DFT results

- low-density non-crystalline InGaZnO₄ (mass density 5.24 g/cm³), 9 non-hydroxyl O atoms (those within 4 Å of the defect) at interstitial H (charge +1; as a hydroxyl; nearest metals Ga at 2.3 Å, Zn at 2.5 Å, In at 2.6 Å, Ga at 2.8 Å and Zn at 3.4 Å): r²SCAN (remark: not checked against measurements; a learned potential made the glass; includes a lasting rearrangement of the glass; without the cell's charged background, about 0.2 eV higher per unit of positive charge) mean initial-state ΔEB(O 1s) relative to the same atoms with no defect 0.15 eV